Computed values

With HSE, we obtain for C₁₂H₁₂CoN₁₀O₂ (Aea2) a calculated Eg (direct) of 3.92 eV.

Calculations on C3H7N11O2 (Cc) with r2SCAN+rVV10 yield a formation energy of 0.0 eV/atom.

With r2SCAN+U, we obtain for CaFe2NpO6 (P1) a formation energy of -2.6 eV/atom.

With r2SCAN+rVV10, we obtain for the rubidium cerium magnesium sulfide Rb₃Ce₃MgS₈ (R-3m) a formation energy of -1.9 eV/atom.

Calculations on intermetallic NbV₄W₅ (P4/mmm) with r²SCAN yield a 450 nm reflectance of 55 %, a 550 nm reflectance of 56 %, a 633 nm reflectance of 58 % and a 650 nm reflectance of 58 %.

With r²SCAN, we obtain for Sr5Au2 (C2/c) an avg. Bader vol. (Sr) of 30.7 Å^3 and an avg. Bader vol. (Au) of 60.8 Å^3.

Calculations on Pd3In (Pm-3m) with r²SCAN yield a volume-specific absorption cross-section σ_abs/V of a small sphere in H₂O (400–700 nm) of 17 μm²/μm³ and a volume-specific absorption cross-section σ_abs/V of a small sphere in H₂O (700–1350 nm) of 4.5 μm²/μm³.

With r2SCAN shifted to the HSE06 gap, we obtain for KV₃O₈ (potassium trivanadate) (P2₁/m) a long-wavelength refractive index of 2.14, an optical dielectric constant of 4.58, an index of refraction n for 589 nm light of 2.24, a static electronic birefringence of 0.170, an optical birefringence at 589 nm of 0.222 and an Abbe number Vd of 15.